Task: estimate the r2SCAN on r2SCAN+rVV10 geometries result for a surface Mo atom (bonded to 10 Mo, and to N and Sn of the adsorbate; 0.2 Å above the adsorbate-free surface's top heavy atom; one of 2 alike) beside intact adsorbed Sn(NMe2)4 on pristine Mo(110) (surface coverage 0.89 nm⁻²) (remark: at best metastable, as a reacted form is lower).
Answer: ground-state partial charge on Mo from Bader analysis 0.25 e and Bader charge of Mo with the core hole (hole charge included) -0.20 e